Calculated properties

| crystal | symmetry | functional | remark | alloy formation enthalpy from the C2/m parent compounds Sr4PBr5 and Ba4PBr5 [meV per atom] |
|---|---|---|---|---|
| Sr3BaPBr5 | Imm2 | HSE06 | doubtful: the cell and its end members may not have kept one structure | 3.841 |
| SrBa3PBr5 | Imm2 | r2SCAN | doubtful: the cell and its end members may not have kept one structure | -7.607 |